YFeNiSi2 (I-4m2) by PET-OMat-S (machine-learned potential) => lowest ω_opt(Γ) (< 0 if imaginary) 172.3 cm⁻¹
NiCuAl (P3m1) by GGA-PBE => lowest ω_opt(Γ) (< 0 if imaginary) 104.8 cm⁻¹
HfSnS2Se2 (Pm) by rev-vdW-DF2 => lowest ω_opt(Γ) (< 0 if imaginary) 35.11 cm⁻¹
PbSnSSe (R3m) by WC => lowest ω_opt(Γ) (< 0 if imaginary) 61.88 cm⁻¹
CaFe2PAs (I4mm) by GGA-PBE => lowest ω_opt(Γ) (< 0 if imaginary) 171.9 cm⁻¹
GaAlPSb (R3m) by PET-MAD-S 1.6 (machine-learned potential) => lowest ω_opt(Γ) (< 0 if imaginary) 59.82 cm⁻¹
GaAlSb2 (Cm) by PET-MAD-S 1.6 (machine-learned potential) => lowest ω_opt(Γ) (< 0 if imaginary) 44.27 cm⁻¹
TiWAgCu2 (I4mm) by PET-OMat-S (machine-learned potential) => lowest ω_opt(Γ) (< 0 if imaginary) 84.61 cm⁻¹
AuCuSn2 (P-3m1) by GGA-PBE => lowest ω_opt(Γ) (< 0 if imaginary) 77.16 cm⁻¹
ordered MnSi0.5Ge0.5 (P21) by PET-OMat-S (machine-learned potential) => lowest ω_opt(Γ) (< 0 if imaginary) 137.4 cm⁻¹
PtCuAl4 (P4/mmm) by GGA-PBEsol => lowest ω_opt(Γ) (< 0 if imaginary) 128.8 cm⁻¹
ordered Ga0.6Al0.4As0.2Sb0.8 (Imm2) by GGA-PBEsol => lowest ω_opt(Γ) (< 0 if imaginary) 44.23 cm⁻¹
SnBiSbTe4 (R3m) by LDA => lowest ω_opt(Γ) (< 0 if imaginary) 35.86 cm⁻¹
Ti2VMoN2 (Imm2) by PET-OMAD-S (machine-learned potential) => lowest ω_opt(Γ) (< 0 if imaginary) 150.9 cm⁻¹
CdCuGe (Ima2) by PET-MAD-S 1.6 (machine-learned potential) => lowest ω_opt(Γ) (< 0 if imaginary) 70.43 cm⁻¹
ordered In0.4Ga0.4Al0.2P (R3m) by PET-OMAD-S (machine-learned potential) => lowest ω_opt(Γ) (< 0 if imaginary) 41.82 cm⁻¹
HgZn2SeTe2 (P3m1) by Stillinger-Weber (force field) => lowest ω_opt(Γ) (< 0 if imaginary) 41.12 cm⁻¹
AuCuSnBi (P3m1) by PET-OMat-S (machine-learned potential) => lowest ω_opt(Γ) (< 0 if imaginary) 61.60 cm⁻¹
Ru3RhCo2Al6 (P2/m) by MACE-MPA-0 (machine-learned potential) => lowest ω_opt(Γ) (< 0 if imaginary) 124.3 cm⁻¹
MoSi2C3 (Imm2) by SevenNet-l3i5 (machine-learned potential) => lowest ω_opt(Γ) (< 0 if imaginary) 138.4 cm⁻¹
GaAlNP (R3m) by LDA => lowest ω_opt(Γ) (< 0 if imaginary) 119.4 cm⁻¹
ordered Cd0.6Zn0.4Se0.8Te0.2 (Cm) by PET-MAD-S 1.6 (machine-learned potential) => lowest ω_opt(Γ) (< 0 if imaginary) 39.21 cm⁻¹
Ti2Mo2CN (I-4m2) by PET-OMAD-S (machine-learned potential) => lowest ω_opt(Γ) (< 0 if imaginary) 135.4 cm⁻¹
AlNbO4 (Pnc2) by GGA-PBEsol => lowest ω_opt(Γ) (< 0 if imaginary) 144.1 cm⁻¹
YScInN3 (I4mm) by PET-MAD-S 1.6 (machine-learned potential) => lowest ω_opt(Γ) (< 0 if imaginary) 120.4 cm⁻¹
CdMnTe2 (P-3m1) by MACE-MPA-0 (machine-learned potential) => lowest ω_opt(Γ) (< 0 if imaginary) 59.25 cm⁻¹
MoNi (P4/mmm) by GGA-PBEsol => lowest ω_opt(Γ) (< 0 if imaginary) 184.3 cm⁻¹
ordered In0.6Al0.4P (R3m) by GGA-PBEsol => lowest ω_opt(Γ) (< 0 if imaginary) 40.40 cm⁻¹
MnFeCo2 (Imm2) by MEAM (force field) => lowest ω_opt(Γ) (< 0 if imaginary) 73.24 cm⁻¹
ordered IrGe0.5Si0.5 (P21) by GGA-PBE => lowest ω_opt(Γ) (< 0 if imaginary) 91.36 cm⁻¹
PdNiGe2 (Pmn21) by PET-OMat-S (machine-learned potential) => lowest ω_opt(Γ) (< 0 if imaginary) 82.49 cm⁻¹
VWN2 (Imm2) by MACE-MPA-0 (machine-learned potential) => lowest ω_opt(Γ) (< 0 if imaginary) 161.5 cm⁻¹